| formula | case | functional | remark | molecular adsorption energy (negative if bound) [eV] |
|---|---|---|---|---|
| bare TiN(100) | HfCl4 adsorbed on a full inhibitor layer of acetylacetone (enol) (bound by Hacac → C5H7O2* + ½ H2; 3.4 per nm²), 1.78 nm² cell | optB88-vdW//r2SCAN+rVV10 | not checked against measurements | -0.50 |
| amorphous Si3N4 with 4.3 NH2 and 4.3 NH per nm² | tricarbonyl(trimethylenemethane)ruthenium adsorbed on a full inhibitor layer of HCOOH (bound by HCOOH + NH2* → CHO2* + NH3; 4.3 per nm²), less one molecule per cell,, 1.16 nm² cell | optB88-vdW//r2SCAN+rVV10 | not checked against measurements; one patch of a glass that a learned potential made; the slab has a lower form | -0.79 |
| Ru(0001) (clean surface) | HfCl4 adsorbed on a full inhibitor layer of acetylacetone (enol) (bound by Hacac → C5H7O2* + ½ H2; 2.5 per nm²), less one molecule per cell,, supercell area of 1.57 nm² | optB88-vdW//r2SCAN+rVV10 | not checked against measurements | -1.49 |
| W(110) (clean surface) | MoOF4 adsorbed on a full inhibitor layer of acetylacetone (enol) (bound by Hacac → C5H7O2* + ½ H2; 2.7 per nm²), less one molecule per cell,, supercell area of 1.48 nm² | rev-vdW-DF2//r2SCAN+rVV10 | not checked against measurements; its electronic state is in doubt | -3.96 |